We ran HSE06 on r2SCAN+rVV10 geometries on polar o-ZrO2 with 6.25% of the cations replaced by Sn (ε = +2% (biaxial), (001) film, Zr30Sn2O64 SQS supercell, uniform P reversal, spacer and polar layers trading places) and found that its calculated energy band gap (at the transition state) is 5.4 eV.

When an O atom (bonded to 1 Ga and 3 Zn; 3.15 Å from the defect) at interstitial H (charge -1; as H on metal; nearest metals Zn at 1.7 Å, Zn at 1.9 Å, Zn at 2.0 Å, Zn at 3.1 Å and Zn at 3.4 Å) in amorphous In-Ga-Zn oxide (In:Ga:Zn = 1:3:6) is calculated with LAK on r2SCAN geometries (remark: such values missed their lab check; a learned potential made the glass; usually not the lowest form at this charge; includes a lasting rearrangement of the glass), the C_Q(¹⁷O) is -2.42 MHz.

When the adsorbed product of the step SiH2(NEt2)2 → SiH2(NEt2)* + NEt2* on clean monoclinic HfO2(-111) slab (areal coverage of 0.76 per square nanometer) is calculated with r2SCAN on r2SCAN+rVV10 geometries (remark: the product may have lower forms), the E_vac(with adsorbate) − E_vac(without adsorbate) is -0.76 eV.

When an excess nitrogen atom in a-Ru80P20 (averaged over cells, 50% occupancy of the most stable site in equilibrium with ideal N2 gas) is calculated with DFT (r2SCAN) (remark: not checked against measurements; a learned potential made the glass), the log10 gas pressure (bar, 25 °C) is 23.5, the log10 gas pressure (bar, 100 °C) is 20.6 and the log10 gas pressure (bar, 400 °C) is 15.5.

When BF3 on clean β-Si3N4(0001) (0.67 intact molecules per nm²) is calculated with r2SCAN+rVV10 (remark: the surface is metastable, as it has a lower form; at best metastable, as a reacted form is lower in r2SCAN+rVV10), the Q_Bader(adsorbate), net is -0.04 e and the adsorption-induced vacuum level shift is 0.01 eV.

We ran r2SCAN+rVV10 on the short-circuited TiB2/wz-Ga0.67Sc0.33N/TiB2 heterostructure (Ti-terminated electrodes, all layers (0001)-oriented) (8 cation planes thick, ordered alloy with zigzag chains of the rarer cation, AlB2-type TiB2 strained to fit the film, single domain, planes counted from the interface that the polarization points away from) (remark: not checked against measurements; the electrode is strained by up to 5.3%; an interface reacted) and found that its average atoms-in-molecules (AIM) charge per cation in cation layer 1 is 1.13 e, its average atoms-in-molecules (AIM) charge per cation in cation layer 2 is 1.66 e, its average atoms-in-molecules (AIM) charge per cation in cation layer 3 is 1.70 e, its average atoms-in-molecules (AIM) charge per cation in cation layer 4 is 1.70 e, its average atoms-in-molecules (AIM) charge per cation in cation layer 5 is 1.70 e and its average atoms-in-molecules (AIM) charge per cation in cation layer 6 is 1.69 e.

When a gain peak (mostly the Si-H stretch of SiH bonded to three Si) in the infrared difference spectrum (after less before, reacting groups only, field normal to the surface, 20 cm-1 line width) of the step Si-H* + Ru(EtCp)(dmpd) → Si-Ru(EtCp)* + Hdmpd (dmpd = 2,4-dimethylpentadienyl) on H–Si(100)(2×1) with one Si–H bond per dimer atom (in-plane cell area of 1.2 nm²) is calculated with r2SCAN+rVV10 (remark: not checked against measurements; the product may have lower forms), the IR intensity gain per cell, expressed as a single line of equal peak height is 42 km/mol.

We ran r2SCAN+rVV10 on the reaction Si-O + HBr → Si-Br + H-O of one molecule with one Si-O bond in amorphous Si40O40N18C10H14 cell representing SiOCN with 11 at.% H (at one 1.61 Å bond picked as typical, with the attacked Si bonded to 2 O, 1 N and 1 C, and the leaving O to 2 Si at an angle of 152° to the bond, with the molecule beside it, before it reacts) (remark: the glass is a bond-switching model) and found that its partial charge of the attacked silicon from Bader analysis is 3.11 e, its QTAIM charge of the leaving O atom is -1.64 e, its net atomic charge of the molecule's Br from Bader analysis is -0.18 e and its QTAIM charge of the transferred H atom is 0.20 e.

We ran DFT (r2SCAN) on an Zn atom inserted into amorphous HfO2 (charge state +2, ground-state site in each structural model, averaged over models) (remark: this method missed its lab check; a learned potential made the glass) and found that its first-neighbour distance of the Zn atom is 1.90 Å.

We ran DD-r2SCAN + one-dimensional multiphonon theory with HSE06 coupling on the O vacancy adjacent to an interstitial H atom in HZO (Pc, monoclinic) (O position, neighbour shell 1 Hf + 2 Zr averaging 2.11 Å, spin moment 0 μB at q = +1, 1 μB at q = 0) (remark: one charge is never the lowest (negative U); from an extrapolated curve; near or past the s-wave limit, so it only shows fast capture; such values missed their lab check badly, and real capture can be far faster) and found that its direct NMP electron capture cross section, 300 K, charge state +1 is 2.1e-13 cm².

We ran DFT (r2SCAN) on a Zn atom (with a share of the trapped electrons; neighbours O at 1.95, 2.01 and 2.09 Å; nearest metal Ga at 2.54 Å; 1.67 Å from the defect) at an O vacancy with one H 2.1 Å away (charge -1; as H on metal; the missing O was bonded to 1 Ga and 2 Zn; the metals nearest to the vacant site are Ga at 1.4 Å, Zn at 1.7 Å, Zn at 1.7 Å, Zn at 2.9 Å and Ga at 3.2 Å) in amorphous Ga-Zn-O with Ga:Zn = 1:5 (remark: a learned potential made the glass; metals trap two of the electrons, and in HSE06 such forms are almost never as stable as charge +1) and found that its gain ΔNs in sphere-integrated s-state occupation, referenced to the same atom in the defect-free system is 0.05.

When the reaction C2H2(g) → C2H2* (addition to dangling bonds; one C atom bonds to the bare site) at a bare C atom on otherwise H-covered diamond(110) (H on an adjacent C atom, 1.07 nm² surface cell) is calculated with transition-state theory on HSE06-D3(BJ)//r2SCAN+rVV10 with a CCSD(T) cluster correction (remark: r2SCAN+rVV10 missed its lab check on barriers), the log_10 r for barrier crossing from the gas phase (r in s⁻¹ per unoccupied site, p = 1 Torr, T = 700 °C) is 0.6, the log_10 r for barrier crossing from the gas phase (r in s⁻¹ per unoccupied site, p = 1 Torr, T = 900 °C) is 1.0 and the log_10 r for barrier crossing from the gas phase (r in s⁻¹ per unoccupied site, p = 1 Torr, T = 1100 °C) is 1.3.